First-principles data

formula, symmetry, system, method, remark, result, experimental value
WTa5Al2, P-4m2, -, PET-OMat-S (machine-learned potential), -, isotropic shear modulus μ (Hill approximation) 68.15 GPa; isotropic Young's modulus in the Voigt–Reuss–Hill (VRH) scheme 182.5 GPa; c11 281.8 GPa; c12 157.9 GPa; c13 128.5 GPa; c33 310.8 GPa, -
Mo3Ag4Cu, P2/m, -, EAM (force field), doubtful: it relaxed to a cell whose proportions differ from the given one's by over 8%, "isotropic shear modulus μ (Hill approximation) 34.30 GPa; isotropic Young's modulus in the Voigt–Reuss–Hill (VRH) scheme 94.64 GPa; polycrystalline Poisson's ratio ν (Hill average) 0.380; speed of sound (longitudinal, polycrystalline) 4.277 km s⁻¹; transverse sound velocity vt of the polycrystalline aggregate 1.885 km s⁻¹; θD from the mean sound velocity 247.2 K", -
CsRbLi2Cd2Te4, C222, -, MACE-MPA-0 (machine-learned potential), -, "isotropic shear modulus μ (Hill approximation) 8.40 GPa; isotropic Young's modulus in the Voigt–Reuss–Hill (VRH) scheme 21.44 GPa; polycrystalline Poisson's ratio ν (Hill average) 0.276; speed of sound (longitudinal, polycrystalline) 2.433 km s⁻¹; transverse sound velocity vt of the polycrystalline aggregate 1.354 km s⁻¹; θD from the mean sound velocity 137.2 K", -
SrPt2Zn3, Cmcm, -, PET-OMat-S (machine-learned potential), -, "isotropic shear modulus μ (Hill approximation) 30.71 GPa; isotropic Young's modulus in the Voigt–Reuss–Hill (VRH) scheme 82.04 GPa; energy difference ΔE with respect to the P6/mmm phase -6.60 meV atom⁻¹; polycrystalline Poisson's ratio ν (Hill average) 0.336; speed of sound (longitudinal, polycrystalline) 3.603 km s⁻¹; transverse sound velocity vt of the polycrystalline aggregate 1.792 km s⁻¹", -
TiSiSe, P4/nmm, -, PET-OMAD-S (machine-learned potential), -, isotropic shear modulus μ (Hill approximation) 78.40 GPa; isotropic Young's modulus in the Voigt–Reuss–Hill (VRH) scheme 192.3 GPa; c11 218.9 GPa; c12 94.53 GPa; c13 74.79 GPa; c33 152.1 GPa, -
FeCoNi6, P4/mmm, -, PBEsol, -, isotropic shear modulus μ (Hill approximation) 107.7 GPa; isotropic Young's modulus in the Voigt–Reuss–Hill (VRH) scheme 279.0 GPa; c11 393.3 GPa; c12 103.2 GPa; c13 183.7 GPa; c33 314.4 GPa, -
TlGeS3, P-31m, -, rev-vdW-DF2, -, isotropic shear modulus μ (Hill approximation) 14.35 GPa; isotropic Young's modulus in the Voigt–Reuss–Hill (VRH) scheme 37.19 GPa; c11 84.31 GPa; c12 32.43 GPa; c13 10.69 GPa; c33 33.92 GPa, -
AlYMg2, Fm-3m, -, PET-OMAD-S (machine-learned potential), -, isotropic shear modulus μ (Hill approximation) 15.30 GPa; isotropic Young's modulus in the Voigt–Reuss–Hill (VRH) scheme 41.39 GPa; c11 52.40 GPa; c12 43.91 GPa; c44 33.34 GPa; polycrystalline Poisson's ratio ν (Hill average) 0.352, -
CuTi, Pm-3m, on the lattice of CuHf, PET-OMat-S (machine-learned potential), -, isotropic shear modulus μ (Hill approximation) 27.89 GPa; isotropic Young's modulus in the Voigt–Reuss–Hill (VRH) scheme 73.72 GPa; c11 87.39 GPa; c12 59.66 GPa; c44 44.37 GPa; polycrystalline Poisson's ratio ν (Hill average) 0.322, "unstrained CuTi (amorphous): Young's modulus 96.7 GPa (293 K), Poisson's ratio 0.36 (293 K)"
VNi8, I4/mmm, -, PET-OMat-S (machine-learned potential), -, isotropic shear modulus μ (Hill approximation) 92.40 GPa; isotropic Young's modulus in the Voigt–Reuss–Hill (VRH) scheme 240.8 GPa; c11 352.0 GPa; c12 86.45 GPa; c13 170.8 GPa; c33 274.3 GPa, -
CsAuHgS2, Cmme, -, r2SCAN, -, "isotropic shear modulus μ (Hill approximation) 5.51 GPa; isotropic Young's modulus in the Voigt–Reuss–Hill (VRH) scheme 15.15 GPa; polycrystalline Poisson's ratio ν (Hill average) 0.374; speed of sound (longitudinal, polycrystalline) 2.024 km s⁻¹; transverse sound velocity vt of the polycrystalline aggregate 0.908 km s⁻¹", -
MgCd, P4/mmm, -, MACE-MPA-0 (machine-learned potential), -, "isotropic shear modulus μ (Hill approximation) 11.36 GPa; isotropic Young's modulus in the Voigt–Reuss–Hill (VRH) scheme 30.89 GPa; energy difference ΔE with respect to the Pmma phase 9.29 meV atom⁻¹; polycrystalline Poisson's ratio ν (Hill average) 0.360; speed of sound (longitudinal, polycrystalline) 3.147 km s⁻¹; transverse sound velocity vt of the polycrystalline aggregate 1.473 km s⁻¹", -